Computed values

ZrTi2 (P6/mmm) by DFT (PBE) (remark: without LO-TO splitting) => highest optical phonon frequency at Γ 186 cm⁻¹
TiN (titanium nitride) by PET-OMAD-S (machine-learned potential) (remark: without LO-TO splitting) => highest optical phonon frequency at Γ 535 cm⁻¹